Zn₅Mg₃Se₆Te₂ (P1, No. 1)
functional: DFT-PBE
remark: doubtful: it includes the strain energy of another functional's geometry
heat of formation: -0.8 eV atom⁻¹

tantalum pentoxide (Ta₂O₅) (Cmmm, No. 65), F_O (site 3 of 3), 1 in every 20 substituted
functional: DFT-PBE
unit-cell parameter a: 3.893 angstrom
b-axis length: 13.22 angstrom
cell parameter along the c axis: 3.880 angstrom
doped-site bond distance d_avg, averaged over the 2 nearest neighbours: 2.100 angstrom
ΔV_atom/V_atom: 0.946 %